Calculated properties

tetragonal Pd3PtAu2Zn2 (I4mm, no. 107) by PET-OMat-S (machine-learned potential) → S-wave velocity of the polycrystalline material 1.703 km/s, Debye temperature (elastic) 229.2 K
tetragonal MgMnNi2N (P4/mmm, no. 123) by DFT-PBEsol → S-wave velocity of the polycrystalline material 3.688 km/s, Debye temperature (elastic) 551.9 K
monoclinic Mg2Ta4Se3S5 (Pm, no. 6) by DFT (r2SCAN) → S-wave velocity of the polycrystalline material 2.810 km/s, Debye temperature (elastic) 347.8 K
monoclinic La4PdPSe2 (P2/m, no. 10) by hybrid DFT (HSE06) → S-wave velocity of the polycrystalline material 2.253 km/s, Debye temperature (elastic) 246.5 K
cubic Ti4Au4AlTl3 (P-43m, no. 215) by DFT (r2SCAN) → S-wave velocity of the polycrystalline material 1.930 km/s, Debye temperature (elastic) 235.3 K
orthorhombic SrCaIrPtSn4 (Amm2, no. 38) by SevenNet-l3i5 (machine-learned potential) → S-wave velocity of the polycrystalline material 1.314 km/s, Debye temperature (elastic) 152.6 K
trigonal Ra2SrCd6As6 (P-31m, no. 162) by PET-MAD-S 1.6 (machine-learned potential) → S-wave velocity of the polycrystalline material 1.870 km/s, Debye temperature (elastic) 204.2 K
Ge6Si5C (Cm) by PET-OMat-S (machine-learned potential) → S-wave velocity of the polycrystalline material 3.630 km/s, Debye temperature (elastic) 439.4 K
tetragonal CsRb3Sr4Sb4 (I4mm, no. 107) by hybrid DFT (HSE06) → S-wave velocity of the polycrystalline material 1.388 km/s, Debye temperature (elastic) 128.3 K
Zn2HgIn3P3S3 (Cm) by PET-MAD-S 1.6+D3(BJ) (machine-learned potential) → S-wave velocity of the polycrystalline material 2.344 km/s, Debye temperature (elastic) 272.9 K
HgZn4S2Te3 (Cm) by DFT-PBEsol → S-wave velocity of the polycrystalline material 2.008 km/s, Debye temperature (elastic) 228.2 K
orthorhombic Rh6CuAg7 (Amm2, no. 38) by MACE-MPA-0 (machine-learned potential) → S-wave velocity of the polycrystalline material 2.111 km/s, Debye temperature (elastic) 279.8 K
SrCa3Ge2S8 (C2) by PET-OMat-S (machine-learned potential) → S-wave velocity of the polycrystalline material 2.710 km/s, Debye temperature (elastic) 303.5 K
orthorhombic Nb3W6TaMo2 (Immm, no. 71) by PET-OMat-S (machine-learned potential) → S-wave velocity of the polycrystalline material 2.510 km/s, Debye temperature (elastic) 328.0 K
Be4ZnCd3S2Te6 (Fmm2) by MACE-MPA-0 (machine-learned potential) → S-wave velocity of the polycrystalline material 2.007 km/s, Debye temperature (elastic) 226.2 K
orthorhombic Ir3Rh3TiAl (Fmmm, no. 69) by PET-OMAD-S (machine-learned potential) → S-wave velocity of the polycrystalline material 3.062 km/s, Debye temperature (elastic) 423.7 K
orthorhombic Pt3ZnPbSb (Amm2, no. 38) by DFT (r2SCAN) → S-wave velocity of the polycrystalline material 1.718 km/s, Debye temperature (elastic) 212.8 K
Ti2V6C4As3P (Cm) by PET-OMat-S (machine-learned potential) → S-wave velocity of the polycrystalline material 4.475 km/s, Debye temperature (elastic) 643.5 K
orthorhombic Nb5WPtAl (Pmm2, no. 25) by PET-OMat-S (machine-learned potential) → S-wave velocity of the polycrystalline material 2.607 km/s, Debye temperature (elastic) 336.2 K
triclinic Ga2TeSe2 (P1, no. 1) by PET-OMat-S+D3(BJ) (machine-learned potential) → S-wave velocity of the polycrystalline material 2.005 km/s, Debye temperature (elastic) 221.3 K
tetragonal SrCaCu2O4 (I4/mmm, no. 139) by DFT (r2SCAN) → S-wave velocity of the polycrystalline material 3.726 km/s, Debye temperature (elastic) 531.1 K
triclinic Ag4TeSeS6 (P1, no. 1) by PET-MAD-S 1.6 (machine-learned potential) → S-wave velocity of the polycrystalline material 1.497 km/s, Debye temperature (elastic) 174.8 K
hexagonal Ni3Co (P6_3/mmc, no. 194) by DFT-PBEsol → S-wave velocity of the polycrystalline material 3.132 km/s, Debye temperature (elastic) 478.6 K
triclinic SrCaWO5 (P1, no. 1) by DFT-PBEsol → S-wave velocity of the polycrystalline material 2.164 km/s, Debye temperature (elastic) 287.9 K
monoclinic ordered CaAs1.75P0.25 (Cm, no. 8) by DFT-PBEsol → S-wave velocity of the polycrystalline material 2.407 km/s, Debye temperature (elastic) 286.4 K
tetragonal Sc4AsP2Se (P4/mmm, no. 123) by DFT (r2SCAN) → S-wave velocity of the polycrystalline material 4.014 km/s, Debye temperature (elastic) 491.0 K
orthorhombic Ir4Sn3Pb (Imm2, no. 44) by MACE-MPA-0 (machine-learned potential) → S-wave velocity of the polycrystalline material 1.982 km/s, Debye temperature (elastic) 242.8 K
trigonal Zr3TaW8 (P3m1, no. 156) by EAM (force field) → S-wave velocity of the polycrystalline material 2.589 km/s, Debye temperature (elastic) 327.0 K
tetragonal Fe3Co2Pd (P4/mmm, no. 123) by DFT-PBEsol → S-wave velocity of the polycrystalline material 3.143 km/s, Debye temperature (elastic) 460.4 K
monoclinic Ni5Co2Cu4 (Cm, no. 8) by MACE-MPA-0 (machine-learned potential) → S-wave velocity of the polycrystalline material 2.959 km/s, Debye temperature (elastic) 438.3 K
monoclinic KRb5Au2Br4 (C2/m, no. 12) by DFT-PBEsol → S-wave velocity of the polycrystalline material 1.243 km/s, Debye temperature (elastic) 121.2 K
orthorhombic CoNi3Cu4 (Fmm2, no. 42) by EAM (force field) → S-wave velocity of the polycrystalline material 2.692 km/s, Debye temperature (elastic) 396.1 K